crystal & symmetry & method & result \\
\hline
CaCoH4 & Cmcm & HSE06 & calculated energy gap 0.00 eV \\
Y3CoNi2 & Pnma & r2SCAN & largest sphere-integrated spin magnetic moment 1.21 Bohr magnetons; energy of the lowest competing magnetic order relative to the lowest altermagnetic order -12 meV per magnetic atom \\